Simulation summary

CuAl2-type iron digermanide / WC / total magnetic moment per atom 0.40 μ_B/atom
CrO6Sn2 (P4_2/mnm), uniaxial strain ε = -0.8% along [110] / HSE06 hybrid DFT / total magnetic moment per atom 0.22 μ_B/atom